Sr2CrNbO6 [C2/m] was studied in HSE12 (remark: not the ground state), where its lowest optical phonon at the zone centre (negative if imaginary) equals 28.06 cm⁻¹. chalcopyrite cadmium germanium diphosphide [I4̄2d, no. 122] was studied in r2SCAN, where its formation energy equals -0.17 eV/atom. As measured, it has a formation enthalpy of -97.2 kJ/mol. Within TM, SrLaAsS [R3m] is found to have a volume of 28.4 Å³/atom. PtNi₂Si₄ [R3̄m, no. 166] (at p = 3 GPa) was studied in r2SCAN (remark: without LO-TO splitting), where its highest zone-center phonon equals 397 cm-1. V₂Ni₄Al₃Ga₃ [I4/mmm, no. 139] was studied in BEEF-vdW, where its formation energy equals -0.41 eV/atom. Within PET-MAD-S 1.6 (machine-learned potential), dihafnium silicide (Hf₂Si) [I4/mcm, no. 140] is found to have a volume of 18.6 Å³/atom. Within HISS, ordered MoS₁.₇₅Se₀.₂₅ [Cm, no. 8] is found to have a calculated smallest direct gap of 1.861 eV. CaAlSi [P4/nmm, no. 129] was studied in r2SCAN, where its lattice constant a equals 4.152 Å, its lattice constant c equals 7.294 Å, its density equals 2.513 g/cm³ and its mean distance to the nearest neighbour equals 2.757 Å. Cd₂BiSbO₆ [R3̄, no. 148] was studied in PBEsol, where its electron effective mass equals 0.33 m_e. Sc₂AlN₃ [Immm, no. 71] was studied in HSE06, where its calculated smallest direct gap equals 2.886 eV. Within PET-OMAD-S (machine-learned potential), Ca3ZnN2O [P4/mmm] is found to have a volume of 15.0 Å³/atom. Li₃IrO₄ [Cmmm, no. 65] was studied in LAK (remark: not the ground state), where its largest spin moment on one atom equals 1.184 μB. AgCuGa₂O₄ [P6̄m2, no. 187] (-1.2% isotropic strain within the (0001) plane) was studied in HSE06 (remark: without LO-TO splitting), where its highest zone-center phonon equals 751 cm-1. AgYAl [P63/mmc] was studied in HSEsol+SOC, where its calculated band gap equals 0.00 eV. Cr₂Mn [Cmcm, no. 63] (+1.6% isotropic strain within the (010) plane) was studied in CHGNet 0.3.0 (machine-learned potential), where its lowest optical phonon at the zone centre (negative if imaginary) equals 42.64 cm⁻¹. Within AM05, In₂Ga₃BAs₆ [Pmm2, no. 25] is found to have a formation energy of -0.10 eV/atom. Within M06-SX, ordered Ge₀.₇₅Si₀.₂₅ [P4̄m2, no. 115] is found to have a calculated band gap of 0.96 eV. Mg₄SSeTe₂ [Amm2, no. 38] was studied in HSE06, where its calculated band gap equals 2.67 eV. Within SG4, Rb2PoCl6 [I4/m] is found to have a formation energy of -1.32 eV/atom. YCa2SbO6 [R3] was studied in PBEsol, where its lowest optical phonon at the zone centre (negative if imaginary) equals 161.8 cm⁻¹, its mean electronic relative permittivity equals 3.988, its long-wavelength refractive index (mean over directions) equals 1.997 and its birefringence (extraordinary less ordinary index) equals -0.029. Within PET-OMat-S (machine-learned potential), Mg3Zn4Se7 [R3] (remark: without LO-TO splitting) is found to have a highest zone-center phonon of 287 cm-1. Within PET-MAD-S 1.6+D3(BJ) (machine-learned potential), ScBiSb2Se2Te4 [Pm] (+0.5% biaxial strain in the (010) plane) is found to have a volume of 30.8 Å³/atom. strontium disulfide (SrS₂) [Immm, no. 71] was studied in HSE06, where its lowest optical phonon at the zone centre (negative if imaginary) equals 114.7 cm⁻¹. Within r2SCAN, SrZnAgSn₂ [I4̄m2, no. 119] (lattice fixed to that of SrMgAgSn₂) is found to have a mean distance to the nearest neighbour of 2.976 Å and a mean distance from the Zn site to its 4 nearest neighbours of 2.820 Å. Within HSE12s+SOC, Pb₄SnS₃Se₂ [Imm2, no. 44] (-2% isotropic strain within the (100) plane) is found to have an energy relative to the unstrained cell of 3.708 meV/atom and a mean in-plane stress, positive in tension of -1.709 GPa. Within GFN1-xTB (tight binding), WMo₃SSe₇ [P3m1, no. 156] (at p = 4.5 GPa) (remark: without LO-TO splitting) is found to have a highest zone-center phonon of 374 cm-1. In2Ga5AlP8 [P3m1] was studied in r2SCAN, where its lattice constant a equals 3.923 Å, its lattice constant c equals 25.97 Å, its density equals 4.093 g/cm³ and its mean distance to the nearest neighbour equals 2.393 Å. Within r2SCAN, SnSiGe2 [R3m] (+3% biaxial strain in the (0001) plane, other dimensions held) is found to have a density of states within about 0.2 eV of the Fermi level of 0.040 states/eV per atom, an energy relative to the unstrained cell of 20.47 meV/atom and a mean in-plane stress, positive in tension of 4.242 GPa. Within r2SCAN, TaNbSb2 [Pmm2] is found to have a lowest optical phonon at the zone centre (negative if imaginary) of 51.62 cm⁻¹. Ni₂AuIn [P4/mmm, no. 123] was studied in SevenNet-l3i5 (machine-learned potential), where its formation energy equals -0.08 eV/atom. Within PET-MAD-S 1.6 (machine-learned potential), CsLiCdF₆ [P312, no. 149] is found to have a lowest optical phonon at the zone centre (negative if imaginary) of 59.84 cm⁻¹. Within HSE06, HfNiP [P-6m2] (+1.2% biaxial strain in the (0001) plane) is found to have a volume of 14.5 Å³/atom.